Compound; System; Method; Remark; ΔG(separated reactants → product complex) at 25 °C [kJ mol⁻¹]
In-O bond-breaking reaction in wet etching of In silicate by aqueous H3PO4 (cluster model In(OH)2(H2O)-OSi(OH)3); 3 additional explicit H₂O, etchant at 1 mol L⁻¹, path starting with binding of the new group at the metal center; ωB97M-V/C-PCM//B3LYP-D4; "this method missed its lab check; includes the metal's uptake of water; the metal may hold too few waters; forms with a further bridge, which can be much lower, were left out"; -71.6